trigonal AgCuPt in No. 156 by DFT (r2SCAN) => atomic volume 15 Å³ per atom
tetragonal ZnPd3Ca4 in No. 140 by DFT (r2SCAN) => atomic volume 22 Å³ per atom